Computed values

Task: estimate the r2SCAN meta-GGA result for RbHgZnF6 [F-43m].
Answer: bulk modulus B0 77 GPa

Task: estimate the r2SCAN meta-GGA result for Au₃Si₄P₄H [Cmc2₁, No. 36].
Answer: bulk modulus B0 68 GPa

Task: estimate the r2SCAN+rVV10 result for Ni2SbTe2 [P63/mmc].
Answer: bulk modulus B0 55 GPa

Q: What does r2SCAN meta-GGA give for ScTi₂O₄N [Cmcm, No. 63]?
A: The bulk modulus B0 is 192 GPa.